r2SCAN gives RbZn2(HPO4)(PO4) in P-1 a root-mean-square displacement of hydrogen atoms along a at 298 K of 0.185 Å, a r.m.s. amplitude of vibration of hydrogen parallel to the b axis at 298 K of 0.164 Å, a r.m.s. amplitude of thermal vibration of H along the c-axis at T = 298 K of 0.152 Å, a root-mean-square displacement of phosphorus atoms along a at 298 K of 0.108 Å, a r.m.s. amplitude of vibration of phosphorus parallel to the b axis at 298 K of 0.109 Å and a r.m.s. amplitude of thermal vibration of P along the c-axis at T = 298 K of 0.106 Å.
r2SCAN+rVV10 gives AuCuF5 in C2/c a root-mean-square displacement of fluorine atoms along a at 298 K of 0.162 Å, a r.m.s. amplitude of vibration of fluorine parallel to the b axis at 298 K of 0.140 Å and a r.m.s. amplitude of thermal vibration of F along the c-axis at T = 298 K of 0.137 Å.